{"formula": "Cr₅TlV₆", "sg": "Immm", "xc": "r²SCAN", "formation energy [eV/atom]": 0.2}
{"formula": "CeCoSb2", "sg": "P4/nmm", "case": "+0.8% biaxial strain in the (110) plane", "xc": "GGA-PBEsol", "magnetization M [Bohr magnetons per atom]": 0.2}
{"formula": "Br₆In₂Nb", "sg": "C2/m", "xc": "r²SCAN", "average DOS within approximately ±0.2 eV of the Fermi level [states/eV per atom]": 1.045}
{"formula": "HfV4Mo", "sg": "Cmmm", "xc": "PET-OMat-S (machine-learned potential)", "V/N [Å³/atom]": 15}
{"formula": "Ga2TeSe", "sg": "P-6m2", "xc": "rev-vdW-DF2", "formation energy [eV/atom]": -0.4}
{"formula": "Pb₄Se₂Sn₃Te₅", "sg": "R3m", "case": "-0.75% biaxial strain in the (0001) plane", "xc": "GGA-PBEsol", "V/N [Å³/atom]": 31}
{"formula": "AlCu₂Ti", "sg": "P4/mmm", "xc": "r²SCAN", "lowest zone-center optical phonon frequency (negative if imaginary) [cm⁻¹]": 147.6}
{"formula": "CH₄N₂S", "sg": "P2₁/c", "case": "at 2 GPa", "xc": "r²SCAN+D3(BJ)", "remark": "doubtful", "direction-averaged hole mass m_h (harmonic mean) [m0]": 2.384}
{"formula": "BaO₆Ta₂", "sg": "C2/m", "xc": "HSE", "formation energy [eV/atom]": -3.1}
{"formula": "CaGd₃Se₄", "sg": "Cmmm", "xc": "GGA-PBEsol", "remark": "not the ground state", "magnetization M [Bohr magnetons per atom]": 2.6}
{"formula": "MgN₂O₈Sn", "sg": "C2/m", "xc": "r²SCAN-L", "CBM effective mass [m0]": 0.47}
{"formula": "C5H4N2O2", "sg": "P21/m", "case": "at 2 GPa", "xc": "HSE06+D3(BJ)", "remark": "without LO-TO splitting", "highest-frequency Γ mode without LO–TO splitting [cm⁻¹]": 3312}
{"formula": "Mg₇Tl", "sg": "P-6m2", "xc": "OFR2", "formation energy [eV/atom]": 0.0}
{"formula": "BaO₆PbTi₂", "sg": "Amm2", "xc": "r²SCAN", "a [Å]": 7.881, "unit-cell edge length b [Å]": 5.662, "c lattice constant [Å]": 5.724, "calculated density [g cm⁻³]": 6.973, "average distance from each atom to its closest neighbor [Å]": 2.034}
{"formula": "RuTi₃Zn₂", "sg": "P4/mmm", "xc": "r²SCAN-L", "calculated electronic band gap [eV]": 0.0}
{"formula": "Ge₁₁Si", "sg": "C222", "xc": "SevenNet-0 (machine-learned potential)", "Voigt–Reuss–Hill shear modulus [GPa]": 15.60, "VRH-averaged elastic modulus E [GPa]": 42.22, "VRH Poisson's ratio": 0.354, "empirical Vickers hardness estimate [GPa]": 2.355, "polycrystalline P-wave velocity [km/s]": 3.749, "transverse wave speed c_T in a polycrystalline solid [km/s]": 1.784}
{"formula": "YCoGa5", "sg": "P4/mmm", "case": "on the lattice of UCoGa5", "xc": "r²SCAN", "average DOS within approximately ±0.2 eV of the Fermi level [states/eV per atom]": 0.246}
{"formula": "Ba3As2O8", "sg": "R-3m", "case": "on the lattice of Ba3Nb2O8", "xc": "GGA-PBEsol", "calculated lowest direct bandgap [eV]": 3.992}
{"formula": "Cu₄MnS₅", "sg": "I-4", "case": "+2% biaxial strain in the (001) plane", "xc": "HSE", "average DOS within approximately ±0.2 eV of the Fermi level [states/eV per atom]": 0.272, "spin polarization around the Fermi energy [%]": 98.09, "maximum local spin moment [Bohr magnetons]": 3.327}
{"formula": "Ag₇Cu₃", "sg": "C2/m", "case": "at 12 GPa", "xc": "r²SCAN", "average DOS within approximately ±0.2 eV of the Fermi level [states/eV per atom]": 0.241}
{"formula": "HfS₂", "sg": "P6₃/mmc", "xc": "HSE06+D3", "calculated lowest direct bandgap [eV]": 1.863, "ΔE (vs. Fd-3m phase) [meV per atom]": 225.1}
{"formula": "La₂NiO₆Sn", "sg": "P4/mmm", "case": "at 4.5 GPa", "xc": "LAK", "maximum local spin moment [Bohr magnetons]": 1.699}
{"formula": "KBiSSe", "sg": "P2/m", "xc": "r²SCANh", "remark": "doubtful: it includes the strain energy of another functional's geometry", "energy relative to the R3m ordering with 33% unlike pairs [meV per atom]": 7.406}
{"formula": "CH4P2Te", "sg": "P21212", "case": "at 0.5 GPa", "xc": "HSE06+D3", "calculated lowest direct bandgap [eV]": 1.515}
{"formula": "Ba₆Ni₅O₁₅", "sg": "R32", "xc": "SCAN+rVV10", "calculated electronic band gap [eV]": 1.0}
{"formula": "SrMg4Ge3", "sg": "P4/mmm", "xc": "MACE-MPA-0 (machine-learned potential)", "single-crystal elastic constant C44 [GPa]": 26.81, "VRH Poisson's ratio": 0.245, "polycrystalline P-wave velocity [km/s]": 4.821, "transverse wave speed c_T in a polycrystalline solid [km/s]": 2.800, "θ_D^el [K]": 325.6}
{"formula": "AsCs₂Mg₄Na₂Sb₃", "sg": "I4mm", "xc": "HSE", "single-crystal elastic constant C13 [GPa]": 9.64, "single-crystal elastic constant C33 [GPa]": 20.45, "single-crystal elastic constant C44 [GPa]": 3.74, "VRH Poisson's ratio": 0.282, "polycrystalline P-wave velocity [km/s]": 2.906, "transverse wave speed c_T in a polycrystalline solid [km/s]": 1.602}
{"formula": "pyrite-type GeN₂", "sg": "Pa-3", "case": "-3% uniaxial strain along [111], other dimensions held", "xc": "r²SCANh", "calculated lowest direct bandgap [eV]": 4.723, "median optical transition energy [eV]": 10.28}
{"formula": "Se₂Te₄Ti₂Zr", "sg": "P3m1", "xc": "r²SCAN-L", "remark": "doubtful: it includes the strain energy of another functional's geometry", "formation energy [eV/atom]": -0.8}
{"formula": "BeSe₅Zn₄", "sg": "I-4", "xc": "HSE", "calculated lowest direct bandgap [eV]": 2.822, "direction-averaged hole mass m_h (harmonic mean) [m0]": 0.316}
{"formula": "Ga₂La₃Rh₂Zn", "sg": "Imm2", "xc": "optB88-vdW", "calculated electronic band gap [eV]": 0.0}
{"formula": "Cu₃Mg₂Pd", "sg": "R-3m", "xc": "PET-OMat-S (machine-learned potential)", "remark": "without LO-TO splitting", "highest-frequency Γ mode without LO–TO splitting [cm⁻¹]": 305}